K4Mg3F10 (space group #139); r2SCAN; DOS effective mass md* of the conduction band 0.74 m_e; electron effective density of states (Nc) at room temperature 1.6e+19 per cm³; ΔE to next CB 0.78 eV; mh* 8.7 m_e; hole DOS effective mass 10 m_e; valence band effective density of states Nv at room temperature 8.2e+20 per cm³
BaAgSbSe3 (space group C2/c); r²SCAN+rVV10; DOS effective mass md* of the conduction band 2.0 m_e; electron effective density of states (Nc) at room temperature 7.1e+19 per cm³; ΔE to next CB 0.00 eV; mh* 1.5 m_e; hole DOS effective mass 2.6 m_e; valence band effective density of states Nv at room temperature 1e+20 per cm³